CaBeO2 (I-42d) by r2SCAN -> ΔHf -2.91 eV/atom
HgCd2Zn2Se5 (I-4m2) by r2SCAN -> ΔHf -0.68 eV/atom
GeV3O9 (I4cm) by r2SCAN+U -> ΔHf -2.20 eV/atom
monoclinic HfHg3S2Cl6 (P2_1/c, monoclinic) by r2SCAN+rVV10 -> ΔHf -1.27 eV/atom
rhombohedral ScAsO3 (R3m, rhombohedral) by r2SCAN -> ΔHf -2.53 eV/atom
laurionite (lead hydroxide chloride) by r2SCAN -> ΔHf -1.29 eV/atom [measured: formation enthalpy -110.1 kcal/mol (laurionite)]
CaCu3Ga2 (Cmmm) by r2SCAN -> ΔHf -0.29 eV/atom
hexagonal ZnKSb (P-6m2, hexagonal) by r2SCAN -> ΔHf -0.51 eV/atom